DFT results

Crystal  Symmetry  Theory  Result
barium tetragermanate-type BaSi₄O₉  No. 150  r²SCAN  heat capacity per unit mass at constant volume and 298 K 0.545 J/g·K
ZnSr₂AsP  No. 36  HSE06 with spin–orbit coupling  intrinsic Seebeck coefficient at 900 K with DOS scattering -558 μV K⁻¹